First-principles data

| Formula | Case | Method | Remark | Result |
|---|---|---|---|---|
| aqueous [MoCl(OH)5]²⁻ ion | octahedral, spin multiplicity 3 | B3LYP-D4/C-PCM with no outer waters | - | Mo–Cl bond distance 2.519 angstrom; shortest Mo–O(hydroxide) distance 2.016 angstrom; longest Mo–OH bond 2.046 angstrom |
| aqueous [MoCl6]²⁻ | octahedral, triplet | B3LYP-D4/C-PCM with no outer waters | a species may have a lower form | Mo–Cl bond distance 2.419 angstrom |
| [MoCl3(H2O)3] in aqueous solution | geometry: octahedral, multiplicity: 4 | B3LYP-D4/C-PCM with no outer waters | - | Mo–Cl bond distance 2.418 angstrom; Mo–O(H2O) bond length 2.212 angstrom |